[r²SCAN+rVV10] Sc2RuGeSi in #12: elongation of the equilibrium morphology = 1.25, particle flatness (Wulff model) = 1.076, surface area fraction of the dominant form on the equilibrium crystal shape = 23 %, area-averaged γ of the equilibrium crystal shape (ECS) = 1.76 J/m2, energy of formation for a particle 5 nanometres in size = -0.703 eV per atom, degree of sphericity of the equilibrium crystal habit = 0.92
[r²SCAN] Pt4Cu3Sb(001) in #139: surface energy γ = 1.1 J/m2
[r²SCAN] Mn3Ni12Sb in #229: maximum local magnetic moment = 3.55 μ_B, saturation magnetisation μ_0M_s = 1.11 T, absolute DOS spin polarization at E_F = 23 %, ferromagnetic stabilization energy relative to the lowest competing magnetic order = 60 meV per magnetic atom
[r²SCAN] Rh3Zn2Sb in #164: magnetic moment = 0.0 μ_B/atom